formula, space group, case, theory, remark, result
cubic cadmium hexafluorozirconate (CdZrF6), "Fm-3m, cubic", "neutral native fluorine interstitial, 32-atom cell", PBEsol, -, cell spin magnetic moment 1 μB; max. atomic spin moment m_s 0.835 μB
orthorhombic Pb2Sn2S3Te, "Amm2, orthorhombic", -, PBE0-1/3, -, calculated VBM–CBM gap 1.45 eV
tetragonal La2VPt3Si4, "P-4m2, tetragonal", "substitutional aluminum on the silicon site (site 2 of 3), 1 in 16", r2SCAN, -, cell length a 4.262 Å; lattice constant c 10.17 Å; average distance from the dopant site to its 4 nearest neighbors 2.506 Å; per-atom volume change ΔV/V_0 0.298 %
(010)-oriented orthorhombic YSc2PtGa3Ge2 surface, "Amm2, orthorhombic", 17.8 Å film, HSE06, -, electronic DOS in a window of about ±0.2 eV centered on the Fermi energy 0.250 states/eV per atom
tetragonal Ta4Nb, "I4/m, tetragonal", "neutral niobium vacancy, 25-atom cell", HSE06, -, electronic DOS in a window of about ±0.4 eV centered on the Fermi energy 1.012 states/eV per atom
(010)-oriented monoclinic Ba2InPbP surface, "P21/m, monoclinic", 9.5 Å film, r2SCAN, -, EA 3.13 eV
Pd2CoNiGe2, P-4m2, -, HSE06, -, electronic DOS in a window of about ±0.4 eV centered on the Fermi energy 0.264 states/eV per atom
(110)-oriented orthorhombic In2AlAs3 surface, "C2221, orthorhombic", 16.9 Å film, HISS, -, E_vac − E_VBM 5.19 eV
Ba2AgCu, R3m, "(11-20) surface, 9.2 Å film", SG4, doubtful: it includes the strain energy of another functional's geometry, γ_surf 0.54 J m⁻²
tetragonal CaMgNiGe2, "I-4m2, tetragonal", "substitutional zirconium on the calcium site, 1 in 5", PET-OMAD-S (machine-learned potential), -, substitution energy E_sub 0.20 eV
orthorhombic Ti3S, "Cmcm, orthorhombic", -, PBEsol, -, Debye temperature derived from elastic moduli 528.7 K
Nb3Si2, P4/mbm, "Re substituting for Si, 1 in 12", MN15-L, -, electronic DOS in a window of about ±0.4 eV centered on the Fermi energy 0.520 states/eV per atom